{"formula": "LaFeCoAsN", "sg": "Cmc2_1, No. 36", "xc": "DFT-HSE06", "remark": "doubtful", "total magnetic moment per atom [μ_B/atom]": 0.38}
{"formula": "(110)-oriented SnPo surface", "sg": "F-43m, No. 216", "case": "7.6-Å-thick slab", "xc": "DFT-HSE06", "remark": "doubtful: it includes the strain energy of another functional's geometry", "γ_surf [J m⁻²]": 0.08}